| Formula | Symmetry | Theory | Remark | Enthalpy of mixing ΔH_mix from the P4/nmm end members AcCdPO and AcCdAsO [meV/atom] |
|---|---|---|---|---|
| Ac4Cd4As3PO4 | I4mm | rSCAN | doubtful: it includes the strain energy of another functional's geometry | 0.990 |